In2GaN3 (space group P-3m1), (10-10) surface, 5.5 Å film
functional: optB86b-vdW
remark: doubtful: it includes the strain energy of another functional's geometry
surface energy γ: 2.02 J/m2

Hf5Se7Te3 (space group P3m1), Nb substituting for Hf (site 5 of 5), 1 in 15
functional: rVV10
lattice parameter along the a axis: 3.825 Å
lattice parameter c: 32.05 Å
⟨d⟩ from the doped site to its 6 NNs: 2.770 Å
relative change in volume per atom: -0.994 %